Simulation summary

Crystal  System  Functional  Remark  Energy of the vertical 0 → -1 charge transition level measured from the valence band edge of amorphous InGaZn4O7 [eV]  E(q = -1, geometry of q = 0) − E(q = -1, relaxed geometry) [eV]  Energy of the vertical -1 → 0 charge transition level measured from the valence band edge of amorphous InGaZn4O7 [eV]  E(q = 0, geometry of q = -1) − E(q = 0, relaxed geometry) [eV]  ΔQ = (Σ mi ΔR_i²)^½ between charge states 0 and -1 [amu^½ Å]
O-site N near the a-Al2O3/a-InGaZn4O7 interface  2.2 Å into the amorphous InGaZn4O7 from interface 1, at a site bonded to 4 Zn  hybrid DFT (HSE06)  one site in one model; the glass itself may hold the carrier; this method missed its lab check  2.86  1.10  0.77  0.99  4.1